First-principles data

Calculations on Pb6 S1 Se4 Te1 [No. 156] (+1.2% biaxial strain in the (0001) plane) with GFN1-xTB (tight binding) yield an energy relative to the unstrained cell of 1.736 meV/atom and a mean in-plane stress, positive in tension of 0.883 GPa.
Calculations on RuPt3Al4 [P4/mmm] with DFT-PBEsol yield a density of states within about 0.2 eV of the Fermi level of 0.271 states/eV per atom.
Calculations on H2 Pb1 Sr3 [No. 63] with DFT-HSE06 yield a formation energy of -0.63 eV per atom.
Calculations on Mn5 Pt1 [No. 65] (+2.25% shear strain between [001] and [100]) with DFT-PBEsol yield a mean distance to the nearest neighbour of 2.477 Å, a shortest distance from Pt to its first shell of neighbours of 2.524 Å and a longest distance from Pt to its first shell of neighbours of 2.591 Å.